Simulation summary

Ca2CuO3(100) in Immm, 4.8 Å thick / LDA / density of states within about 0.2 eV of the Fermi level 0.284 states/eV per atom
WCr, (001) film, ~12 Å thick, outermost W replaced by V / PBEsol (remark: doubtful) / density of states within about 0.2 eV of the Fermi level 0.966 states/eV per atom / spin polarisation near the Fermi level 27.30 % / largest spin moment on one atom 1.276 μB
Sc4CoPd2Zn in R-3m, (10-10) surface, 5.3 Å film / r2SCAN / density of states within about 0.2 eV of the Fermi level 0.809 states/eV per atom
InSbTe4(010) in C2/m, 8.6 Å thick / LDA / density of states within about 0.2 eV of the Fermi level 0.557 states/eV per atom
Cs2TaBr6 in Fm-3m / PBEsol / density of states within about 0.2 eV of the Fermi level 1.016 states/eV per atom / shear modulus (Hill average) 6.72 GPa / Young's modulus (Hill average) 16.97 GPa / elastic constant C11 18.34 GPa / elastic constant C12 8.66 GPa / elastic constant C44 8.38 GPa
Sc2Ge in P4/nmm / LDA / density of states within about 0.2 eV of the Fermi level 0.881 states/eV per atom
HfAuIn(11-20) in P-6m2, 4.7 Å thick / PBEsol (remark: doubtful) / density of states within about 0.2 eV of the Fermi level 1.057 states/eV per atom
HfPd3(0001) in R-3m, 11.5 Å thick / r²SCAN+D3(BJ) / density of states within about 0.2 eV of the Fermi level 0.213 states/eV per atom
Mo2VS3Se3 in Cm, sheet, 2 ML / SCAN+rVV10 / density of states within about 0.2 eV of the Fermi level 0.395 states/eV per atom
Sc2FeIn in P4/mmm, (110) surface, 9.0 Å film / PBEsol (remark: doubtful) / density of states within about 0.2 eV of the Fermi level 1.105 states/eV per atom
Mo2IrNiGe2 in P-4m2 / r²SCAN+rVV10 / density of states within about 0.2 eV of the Fermi level 0.963 states/eV per atom
V4Rh in C2/m / rev-vdW-DF2 / density of states within about 0.2 eV of the Fermi level 0.850 states/eV per atom
Pt2Au in P-3m1 / r2SCAN / density of states within about 0.2 eV of the Fermi level 1.112 states/eV per atom / mean Fermi velocity 4.370 10⁵ m/s
ScZr2Zn6(10-10) in P6/mmm, 12.8 Å thick / r²SCAN+rVV10 / density of states within about 0.2 eV of the Fermi level 0.904 states/eV per atom
Y5CS5(010) in C2/m, 8.1 Å thick / HSE06 / density of states within about 0.2 eV of the Fermi level 0.284 states/eV per atom
L12 TiCo3(311), 6.4 Å thick / PBEsol / density of states within about 0.2 eV of the Fermi level 1.205 states/eV per atom / spin polarisation near the Fermi level -52.52 % / largest spin moment on one atom 1.548 μB